(101) surface of α-cristobalite SiO$_{2}$ with 4.9 Q³ silanols/nm², band of the Si-O stretch of OH bonded to Ga and Si (mixed with the motion of the slab's own bonds; one mode per cell) at the reacting site after the step O-H* + GaMe3 → O-GaMe2* + CH4, lateral cell size 1.6 nm² | rev-vdW-DF2 (remark: the product may have lower forms) | average length of the stretching bonds: 1.674 Å
Si(110) slab with H atoms on the remaining surface sites, band of the antisymmetric Si-H stretch of SiH3 bonded to Si (one mode per cell) at the reacting site before the step SiH3* → SiH* + H2(g) (at two bonded surface atoms (Si-SiH3 and Si-H)), lateral cell size 1.3 nm² | DFT (PBEsol) | average length of the stretching bonds: 1.502 Å
β-Si$_{3}$N$_{4}$(0001) (NH$_{2}$: 6.0 nm⁻², NH: 6.0 nm⁻²), band of the N-H stretch of hydrogen-bonded NH bonded to two Si (one mode per cell) at the reacting site after the step N-H* + SiMe3(NMe2) → N-SiMe2(NMe2)* + CH4, lateral cell size 1.5 nm² | rev-vdW-DF2 (remark: the product may have lower forms) | average length of the stretching bonds: 1.035 Å